Calculated properties

| Formula | Space group | Theory | Result |
|---|---|---|---|
| cubic RhSn2 | Fm-3m, cubic | M06-SX | density of states within about 0.2 eV of the Fermi level 0.277 states/eV per atom; mean Fermi velocity 11.33 10⁵ m/s |
| trigonal Ga3Ir2 | P-3m1, trigonal | DFT-r2SCAN | energy of formation -0.42 eV per atom |
| triclinic AsCa4P11 | P1, triclinic | DFT-PBEsol | bulk modulus 34 GPa |
| CaMgSe2 | R3m | DFT-PBEsol | calculated smallest direct gap 2.421 eV |